DFT results

Task: estimate the PBEsol+DMFT result for tetragonal MnCoFe2Al8 (P4/mmm) (periodic 2/2 multilayer).
Answer: highest long-lived on-site d-electron moment in the paramagnetic (PM) phase 1.060 μB, instantaneous d-shell moment (maximum over sites) 2.083 μB and quasiparticle mass enhancement factor m*/m_b 2.051